Compound	Symmetry	Functional	Result
Y-Ru-Co-Zn compound Y2RuCoZn	Imm2	GGA-PBEsol	formation energy from the elements -0.30 eV atom⁻¹
titanium tantalum carbide (Ti3TaC)	Pm-3m	LDA+SOC	mean atomic volume 14.2 Å³ per atom